According to PET-MAD-S 1.6 (machine-learned potential), the hafnium niobium vanadium carbide Hf2Nb2VC5 (R3m, no. 160) has a lowest optical phonon at the zone centre (negative if imaginary) of 92.01 cm⁻¹.

According to PBEsol, ordered Sc0.75Al0.25N (Cmmm, no. 65) (ε_biax = +1.6% in the (001) plane, all other strains zero) has a lowest optical phonon at the zone centre (negative if imaginary) of 152.2 cm⁻¹.

According to MACE-MPA-0 (machine-learned potential), the ruthenium titanium silicide RuTiSi4 (R-3m, no. 166) has a lowest optical phonon at the zone centre (negative if imaginary) of 111.4 cm⁻¹.

According to MACE-MPA-0 (machine-learned potential), cubic antiperovskite Ca3PbO (uniaxial strain ε = +2% along [110]) has a lowest optical phonon at the zone centre (negative if imaginary) of 78.81 cm⁻¹.

According to MACE-MPA-0 (machine-learned potential), ordered Ta0.25Nb0.75N (C2, no. 5) has a lowest optical phonon at the zone centre (negative if imaginary) of 134.9 cm⁻¹.

According to MACE-MPA-0 (machine-learned potential), CsPbSnI5 (Fmmm) has a lowest optical phonon at the zone centre (negative if imaginary) of -52.89 cm⁻¹.

At the PBE level, orthorhombic BaF2 (Pnma) shows a lowest optical phonon at the zone centre (negative if imaginary) of 35.14 cm⁻¹, a mean electronic relative permittivity of 2.519 and a long-wavelength refractive index (mean over directions) of 1.587. Measurements on it find a refractive index of 1.518 (at 589 nm, 9-coordinate polymorph). Measurements on BaF2 (Fm-3m) find an electronic permittivity of 2.16.

At the MACE-MPA-0 (machine-learned potential) level, the gallium aluminum indium arsenide Ga4AlIn3As8 (R3m, no. 160) shows a lowest optical phonon at the zone centre (negative if imaginary) of 41.38 cm⁻¹.

At the PBE level, the hafnium platinum silicide HfPtSi (Pnma, no. 62) shows a lowest optical phonon at the zone centre (negative if imaginary) of 71.68 cm⁻¹.

According to PET-OMAD-S (machine-learned potential), W3Nb (Pm-3m) has a lowest optical phonon at the zone centre (negative if imaginary) of 80.55 cm⁻¹.

At the RPBE level, intermetallic Co2PtNi (P4/mmm, no. 123) shows a lowest optical phonon at the zone centre (negative if imaginary) of 130.3 cm⁻¹.

At the PET-OMat-S (machine-learned potential) level, NiAs-type ferrous sulfide (P63/mmc, no. 194) (constrained to the FeSe lattice) shows a lowest optical phonon at the zone centre (negative if imaginary) of -38.84 cm⁻¹.

According to optB88-vdW, Ge3S2Se (P-3m1) has a lowest optical phonon at the zone centre (negative if imaginary) of -108.9 cm⁻¹.

At the PET-OMAD-S (machine-learned potential) level, CdZnSSe (P3m1) (+2.4% uniaxial strain along [0001]) shows a lowest optical phonon at the zone centre (negative if imaginary) of 48.07 cm⁻¹.

According to PBE, In2AlN3 (R3) has a lowest optical phonon at the zone centre (negative if imaginary) of 95.46 cm⁻¹.

According to PBEsol, Mg2GeSiN4 (Pc) has a lowest optical phonon at the zone centre (negative if imaginary) of 168.0 cm⁻¹, a mean electronic relative permittivity of 4.717 and a long-wavelength refractive index (mean over directions) of 2.172.

According to PET-OMat-S (machine-learned potential), the rubidium zinc arsenide RbZn4As3 (P4/mmm, no. 123) (ε_biax = +1.5% in the (001) plane, all other strains zero) has a lowest optical phonon at the zone centre (negative if imaginary) of 34.96 cm⁻¹.

According to MACE-MPA-0 (machine-learned potential), Li2BiAsO6 (R3, no. 146) has a lowest optical phonon at the zone centre (negative if imaginary) of 104.5 cm⁻¹.

At the PBEsol level, a two-dimensional (2D) nanosheet of hafnium diselenide (HfSe2) shows a lowest optical phonon at the zone centre (negative if imaginary) of 96.19 cm⁻¹.

At the GFN1-xTB (tight binding) level, a two-dimensional (2D) nanosheet of zirconium platinum sulfide ZrPtS4 (-1% in-plane uniaxial strain perpendicular to the shortest lattice vector) shows a lowest optical phonon at the zone centre (negative if imaginary) of -32.17 cm⁻¹.

According to PET-OMat-S (machine-learned potential), intermetallic Co2Mn (I4/mcm, no. 140) has a lowest optical phonon at the zone centre (negative if imaginary) of 50.26 cm⁻¹.

At the PET-OMat-S (machine-learned potential) level, the indium aluminum arsenide In2AlAs3 (I-4m2, no. 119) (biaxially strained by -3.6% in the (110) plane) shows a lowest optical phonon at the zone centre (negative if imaginary) of 46.93 cm⁻¹.

According to MACE-MPA-0 (machine-learned potential), wurtzite indium(III) nitride (biaxially strained by -1.5% in the (0001) plane) has a lowest optical phonon at the zone centre (negative if imaginary) of 88.48 cm⁻¹.

At the revPBE+D3(BJ) level, AuIn (P4/mmm) (+1% uniaxial strain along [001]) shows a lowest optical phonon at the zone centre (negative if imaginary) of 73.26 cm⁻¹.